First-principles data

crystal; symmetry; case; method; remark; quadrupole coupling eQVzz/h of ⁴⁵Sc [MHz]
HfO2; Pca21; F on O's site next to Sc on Hf's site, charge +1, spin 1/2, on the O site with 3 Hf at a mean 2.10 Å, about C1 symmetry, nucleus: Sc with 6 O at 2.08 to 2.27 Å and 1 F at 2.15 Å, part of the defect, 2.27 Å from the atom with the most spin; PBEsol on HSE06 geometries; "not checked against measurements; a lower, rearranged state exists; the electron may be partly the host's own"; 16.1